Simulation summary

Compound	Symmetry	System	Theory	Remark	Result
CsSbSe2	R3m	-	LDA	doubtful: it includes the strain energy of another functional's geometry	formation energy -0.7 eV atom⁻¹
Cl2LiO4Sb3	#38	-	AM05	-	direction-averaged hole mass m_h (harmonic mean) 0.888 m_0
CdO5Zn4	#160	(0001)-plane biaxial strain: +3%, cell clamped out of plane	PBEsol	-	lowest zone-center optical phonon frequency (negative if imaginary) 43.79 cm^-1
Ge2Si3	Imma	-	r2SCAN	-	a-axis length 3.909 Å; lattice parameter b 3.911 Å; lattice constant c 27.56 Å; D_calc 3.618 g/cm3; nearest-neighbor distance averaged over all atoms 2.378 Å
Ag3S2Se2V	#35	-	PBEsol	without LO-TO splitting	maximum zone-center phonon frequency (no LO-TO splitting) 393 cm^-1
La2Pt4ZnAg3	C222	+2% biaxial strain in the (100) plane	r2SCAN+SOC	-	DOS near E_F (about ±0.2 eV) 0.346 states/eV per atom; strain energy per atom 8.268 meV per atom; mean in-plane normal stress in the tension-positive convention 3.188 GPa
SSe7Sn4	#8	-	r2SCAN	-	calculated minimum direct band gap 0.922 eV
dimolybdenum nitride	#166	P = 8 GPa	HISS+SOC	-	DOS near E_F (about ±0.2 eV) 0.381 states/eV per atom; average electron speed at the Fermi level 4.961 10⁵ m/s